DFT results

r²SCAN+rVV10 predicts that (1,3-cyclohexadiene)(p-cymene)ruthenium adsorbed on pristine Ru(0001) (1.01 nm² supercell) (remark: crowded by its periodic images; the adsorbed molecule has a nearly broken bond) has a supercell dipole moment change due to adsorption, positive when the positive end points to the vacuum of 0.93 e Å, a ΔΦ_ads of -1.71 eV, a vibrational zero-point term in the adsorption energy of -0.19 eV and an adsorption entropy ΔS_ads at 250 °C and 1 bar, harmonic approximation of -219 J/(mol K).
r²SCAN+rVV10 predicts that bis(acetylacetonato)dicarbonylruthenium adsorbed on amorphous Ta2O5 with 4.7 OH per nm² (1.27 nm² cell) (remark: crowded by its periodic images; one patch of a glass that a learned potential made; the slab has a lower form) has a supercell dipole moment change due to adsorption, positive when the positive end points to the vacuum of -0.10 e Å, a vibrational zero-point term in the adsorption energy of 0.08 eV and an adsorption entropy ΔS_ads at 250 °C and 1 bar, harmonic approximation of -257 J/(mol K).
r²SCAN+rVV10 gives bis(cyclopentadienyl)cobalt adsorbed on methyl-functionalized amorphous SiO2 (model of SiOCH) with 2.8 Si-CH3/nm² and 1.4 OH/nm² (1.45 nm² supercell) (remark: one patch of a glass that a learned potential made; the slab may have a lower form) a supercell dipole moment change due to adsorption, positive when the positive end points to the vacuum of 0.07 e Å, a vibrational zero-point term in the adsorption energy of 0.06 eV and an adsorption entropy ΔS_ads at 250 °C and 1 bar, harmonic approximation of -174 J/(mol K).
r²SCAN+rVV10 gives Hf(NO3)4 adsorbed on amorphous HfO2 surface bearing 6.7 OH groups per nm² (1.19 nm² supercell) (remark: a lower, reacted state exists; one patch of a glass that a learned potential made) a supercell dipole moment change due to adsorption, positive when the positive end points to the vacuum of -0.63 e Å, a vibrational zero-point term in the adsorption energy of 0.07 eV and an adsorption entropy ΔS_ads at 250 °C and 1 bar, harmonic approximation of -246 J/(mol K).
r²SCAN+rVV10 predicts that MoF6 adsorbed on clean (100) surface of TiN (1.16 nm² supercell) (remark: a structure isn't fully relaxed) has a supercell dipole moment change due to adsorption, positive when the positive end points to the vacuum of -1.52 e Å, a ΔΦ_ads of 2.33 eV, a vibrational zero-point term in the adsorption energy of 0.03 eV and an adsorption entropy ΔS_ads at 250 °C and 1 bar, harmonic approximation of -194 J/(mol K).
r²SCAN+rVV10 predicts that RuO4 adsorbed on H-capped silicon (100)-(2×1) surface, one H on each atom of the dimers (1.18 nm² supercell) (remark: a lower, reacted state exists; an electron probably moves on adsorption) has a supercell dipole moment change due to adsorption, positive when the positive end points to the vacuum of -0.29 e Å, a vibrational zero-point term in the adsorption energy of 0.00 eV and an adsorption entropy ΔS_ads at 250 °C and 1 bar, harmonic approximation of -136 J/(mol K).
r²SCAN+rVV10 predicts that H2O adsorbed on a full inhibitor layer of butylphosphonic acid (bound by BuPO3H2 + OH* → PC4H10O3* + H2O; 3.4 per nm²) on amorphous TiO2 with 4.1 OH per nm² (1.46 nm² cell) (remark: one patch of a glass that a learned potential made) has a supercell dipole moment change due to adsorption, positive when the positive end points to the vacuum of -0.08 e Å, a vibrational zero-point term in the adsorption energy of 0.09 eV and an adsorption entropy ΔS_ads at 250 °C and 1 bar, harmonic approximation of -143 J/(mol K).
r²SCAN+rVV10 predicts that (1,3-cyclohexadiene)(p-cymene)ruthenium adsorbed on a-Si3N4 with 4.3 NH2/nm² and 4.3 NH/nm² (1.16 nm² supercell) (remark: one patch of a glass that a learned potential made; the slab has a lower form) has a supercell dipole moment change due to adsorption, positive when the positive end points to the vacuum of -0.12 e Å, a vibrational zero-point term in the adsorption energy of 0.02 eV and an adsorption entropy ΔS_ads at 250 °C and 1 bar, harmonic approximation of -200 J/(mol K).
r²SCAN+rVV10 gives bis(cyclopentadienyl)dihydridomolybdenum adsorbed on pristine Mo(110) (1.12 nm² supercell) (remark: the adsorbed molecule has a nearly broken bond) a supercell dipole moment change due to adsorption, positive when the positive end points to the vacuum of 0.69 e Å, a ΔΦ_ads of -1.16 eV, a vibrational zero-point term in the adsorption energy of -0.20 eV and an adsorption entropy ΔS_ads at 250 °C and 1 bar, harmonic approximation of -198 J/(mol K).
r²SCAN+rVV10 gives chlorotrimethylsilane adsorbed on bare Cu(111) (0.88 nm² cell) a supercell dipole moment change due to adsorption, positive when the positive end points to the vacuum of 0.55 e Å, a ΔΦ_ads of -1.12 eV, a vibrational zero-point term in the adsorption energy of -0.01 eV and an adsorption entropy ΔS_ads at 250 °C and 1 bar, harmonic approximation of -143 J/(mol K).
r²SCAN+rVV10 gives tricarbonyl(cycloheptatriene)molybdenum adsorbed on AlN(0001) fully covered by NH2 and NH3 in a 3:1 ratio, one per top Al site (1.00 nm² supercell) (remark: the polar slab has an unscreened field) a supercell dipole moment change due to adsorption, positive when the positive end points to the vacuum of 0.17 e Å, a vibrational zero-point term in the adsorption energy of 0.01 eV and an adsorption entropy ΔS_ads at 250 °C and 1 bar, harmonic approximation of -188 J/(mol K).
r²SCAN+rVV10 gives WF6 adsorbed on pristine Co(0001) (0.84 nm² supercell) a supercell dipole moment change due to adsorption, positive when the positive end points to the vacuum of -0.38 e Å, a ΔΦ_ads of 0.82 eV, a vibrational zero-point term in the adsorption energy of -0.01 eV and an adsorption entropy ΔS_ads at 250 °C and 1 bar, harmonic approximation of -172 J/(mol K).